DFT results

GaAs in F$\bar{4}$3m, no. 216, PKA on the As sublattice, 144-atom simulation box at 0 K, 4 bonded Ga neighbours, knock-on along [1 0.08 0.09] at 55° to the direction towards one of them, Ga atom 4.5 Å forward along the recoil axis and 1.5 Å off it; r2SCAN molecular dynamics (remark: not checked against measurements); TDE for any surviving defect 13.7 eV; threshold displacement energy for Frenkel pair formation (not necessarily involving the struck atom) 13.7 eV
Si3N4, recoiling N atom, β-Si3N4 structure, off the threefold axes, bonded to 3 Si, 182-atom cell at 0 K, kicked along [-0.03 -0.1 0.13 1], 60° from pointing at a bonded neighbour, on a line that passes 0.3 Å from the Si atom 3.4 Å ahead; r2SCAN molecular dynamics (remark: not checked against measurements); TDE for any surviving defect 53.8 eV; threshold displacement energy for Frenkel pair formation (not necessarily involving the struck atom) 53.8 eV
Si in Fd$\bar{3}$m, no. 227, PKA on the Si sublattice, 144-atom simulation box at 0 K, 4 bonded Si neighbours, knock-on along [1 -0.62 0.12] at 43° to the direction towards one of them, Si atom 3.7 Å forward along the recoil axis and 1.0 Å off it; r2SCAN molecular dynamics (remark: not checked against measurements; may be too low, as the damage wasn't relaxed); TDE for any surviving defect 16.4 eV; threshold displacement energy for Frenkel pair formation (not necessarily involving the struck atom) 16.4 eV
HfO$_2$, PKA on the O sublattice, monoclinic baddeleyite, a < b < c, β = 99°, PKA site CN = 4 (Hf), N = 192 atoms, T = 0 K, recoil angle ≈ 3° to [001] and 50° to a bonded neighbor's direction, O atom 2.6 Å ahead at impact parameter 0.2 Å; r2SCAN molecular dynamics (remark: this method missed its lab check in oxides; may be off, as a trajectory didn't conserve energy well); TDE for any surviving defect 19.7 eV; threshold displacement energy for Frenkel pair formation (not necessarily involving the struck atom) 19.7 eV